DFT results

HfGa2 (P6/mmm) by DFT (r2SCAN) => N(E) within ~0.4 eV of E_F 0.190 states/eV per atom
YTaN2 (P63/mmc) by AM05 => N(E) within ~0.4 eV of E_F 0.052 states/eV per atom
PbTiS3 (Pm-3m) by DFT (r2SCAN) => N(E) within ~0.4 eV of E_F 0.249 states/eV per atom
Y2Hf4C3N3 (P2/m), (1,1) superlattice by DFT-PBEsol => N(E) within ~0.4 eV of E_F 0.166 states/eV per atom
D022 TaAl3 by DFT (r2SCAN) => N(E) within ~0.4 eV of E_F 0.166 states/eV per atom
SrPtSn2Ge (I4mm) by HLE17 => N(E) within ~0.4 eV of E_F 0.324 states/eV per atom
ZnHgAs2P2 (R3m), 2 + 2 superlattice by hybrid DFT (HSE06) => N(E) within ~0.4 eV of E_F 0.216 states/eV per atom
Sc4AuCu2Cd (R-3m) by DFT-PBEsol => N(E) within ~0.4 eV of E_F 0.884 states/eV per atom
Pd3CuAgSb (Pmma), (2,2) superlattice by r2SCAN+SOC => N(E) within ~0.4 eV of E_F 0.398 states/eV per atom
CuSiAsTe (R3m) by hybrid DFT (HSE06) => N(E) within ~0.4 eV of E_F 0.179 states/eV per atom
Pt3Au (Pm-3m) by TM (remark: doubtful) => N(E) within ~0.4 eV of E_F 1.124 states/eV per atom
MoCrNi (Imma) by DFT-PBEsol => N(E) within ~0.4 eV of E_F 1.157 states/eV per atom
Y2AgMg (Fm-3m) by DFT (r2SCAN) => N(E) within ~0.4 eV of E_F 0.921 states/eV per atom
NbMoS4 (R3m), 2 + 2 superlattice by rev-vdW-DF2 => N(E) within ~0.4 eV of E_F 0.370 states/eV per atom
USbSe (P4/nmm) by DFT (LDA) => N(E) within ~0.4 eV of E_F 2.021 states/eV per atom, spin polarization ratio near the Fermi energy 82.03 %, maximum site-projected spin moment 2.181 μ_B; vs experiment: ordered moment = 1.5 μB (ZrSiS type, for U)
Sr2Au (Fm-3m) by DFT (r2SCAN) => N(E) within ~0.4 eV of E_F 0.961 states/eV per atom